Calculated properties

| Formula | System | Theory | Remark | ΔE<sub>seg</sub> of Si from the film centre (favourable if < 0) [eV per Si] |
|---|---|---|---|---|
| vacuum-separated HfO<sub>2</sub> (101) slab containing 6 cation planes and constructed from the tetragonal structure (space group P42/nmc) | indexed on a 3.6 × 3.6 × 5.2 Å cell, with 2 H2O taken up on each face, doped with 1 Si for Hf per 45 Å² cell, dopants in the outermost cation layer at the face with the lower vacuum level before doping | r2SCAN+rVV10 | this method missed its lab check; includes the doped film's leaving its phase | -0.767 |